Computed values

Compound, System, Theory, Remark, Result
surface vacancy on fcc Cu(311), "unreconstructed surface, larger 165-site supercell", RPBE, the same calculation in r2SCAN missed its lab check on pure metals' adatoms, E_m (∥ [0-11]) 0.48 eV; hopping barrier across [0-11] 0.79 eV
elementary step HCpEt* → CpEt* + H* on the (211) surface of iridium, EtCpH: 1-ethylcyclopentadiene, r2SCAN+rVV10//rev-vdW-DF2, the same calculation in rev-vdW-DF2 missed its lab check, E_a from the adsorbed reactant 0.67 eV; transition-state energy relative to the gas-phase reactant -3.29 eV